Computed values

Task: estimate the DFT (r2SCAN) result for monoclinic Sn7O8 in P21/c, No. 14.
Answer: compression modulus 31 GPa

Q: What does DFT (r2SCAN) give for tetragonal Pd2PtAl6 in I4/mcm, No. 140?
A: The compression modulus is 129 GPa.

Task: estimate the DFT (r2SCAN) result for trigonal RbCuMo2O8 in P-3, No. 147.
Answer: compression modulus 19 GPa

Q: What does DFT (r2SCAN) give for monoclinic NiTi8O18 in C2/m, No. 12?
A: The compression modulus is 190 GPa.

Q: What does r2SCAN+U give for Ca11Co8PdGe12O48 in C2?
A: The compression modulus is 139 GPa.

Q: What does DFT (r2SCAN) give for tetragonal Zn8Ge3SiO16 in P-4, No. 81?
A: The compression modulus is 131 GPa.

Task: estimate the r2SCAN+rVV10 result for tetragonal CsSrRu4As4 in P4/mmm, No. 123.
Answer: compression modulus 65 GPa

Q: What does DFT (r2SCAN) give for hexagonal Hf3Pb2C2 in P-6m2, No. 187?
A: The compression modulus is 112 GPa.

Task: estimate the DFT (r2SCAN) result for orthorhombic LiAgZn14 in Amm2, No. 38.
Answer: compression modulus 87 GPa

Q: What does DFT (r2SCAN) give for LiCa2Mg2AlN4 in C2/m?
A: The compression modulus is 115 GPa.

Q: What does DFT (r2SCAN) give for Hf11Au6N6 in Pmmn?
A: The compression modulus is 194 GPa.

Task: estimate the DFT (r2SCAN) result for half-Heusler YAuSn.
Answer: compression modulus 89 GPa

Task: estimate the DFT (r2SCAN) result for tetragonal Y2BeB2O7 in P-421m, No. 113.
Answer: compression modulus 194 GPa

Task: estimate the DFT (r2SCAN) result for orthorhombic Th2ZrO6 in Immm, No. 71.
Answer: compression modulus 213 GPa

Q: What does DFT (r2SCAN) give for orthorhombic CrTi2O5 in Cmcm, No. 63?
A: The compression modulus is 195 GPa.

Task: estimate the r2SCAN+rVV10 result for monoclinic LiYS2 in C2/m, No. 12.
Answer: compression modulus 58 GPa

Task: estimate the DFT (r2SCAN) result for Lu17Al15O48 in P-1.
Answer: compression modulus 215 GPa

Q: What does DFT (r2SCAN) give for Ti3H5O in P-3m1?
A: The compression modulus is 88 GPa.

Task: estimate the r2SCAN+rVV10 result for orthorhombic Ac3TaO7 in Cmcm, No. 63.
Answer: compression modulus 141 GPa

Q: What does DFT (r2SCAN) give for Ca2Ru2Al2B in P4/mmm?
A: The compression modulus is 70 GPa.

Task: estimate the DFT (r2SCAN) result for monoclinic CaHg3O2 in C2/m, No. 12.
Answer: compression modulus 49 GPa

Q: What does DFT (r2SCAN) give for monoclinic Nb2VTe4 in C2/m, No. 12?
A: The compression modulus is 66 GPa.

Q: What does r2SCAN+rVV10 give for orthorhombic OsSbAs in Pmn21, No. 31?
A: The compression modulus is 163 GPa.

Task: estimate the r2SCAN+rVV10 result for tetragonal CsMgSb in P4/nmm, No. 129.
Answer: compression modulus 22 GPa

Q: What does DFT (r2SCAN) give for Ba3H5I in Cmcm?
A: The compression modulus is 29 GPa.

Q: What does DFT (r2SCAN) give for tetragonal Cu3FeS4 in I-42m, No. 121?
A: The compression modulus is 85 GPa.

In the lab, Al3BC3 (phase not stated) shows a bulk modulus of 123 GPa (ceramic).
Q: What does DFT (r2SCAN) give for rhombohedral Al3BC3 in R3c, No. 161?
A: The compression modulus is 178 GPa.

Task: estimate the DFT (r2SCAN) result for rhombohedral Sc3ZrN in R3m, No. 160.
Answer: compression modulus 90 GPa

Q: What does DFT (r2SCAN) give for hexagonal Zr4SiB2N2 in P-6m2, No. 187?
A: The compression modulus is 210 GPa.

Task: estimate the DFT (r2SCAN) result for cubic TaNiAl in F-43m, No. 216.
Answer: compression modulus 173 GPa

Task: estimate the DFT (r2SCAN) result for Rb2MgZn2Si2H10 in C2/c.
Answer: compression modulus 24 GPa

Task: estimate the DFT (r2SCAN) result for Np4Zr5C5N4 in I4/mmm.
Answer: compression modulus 199 GPa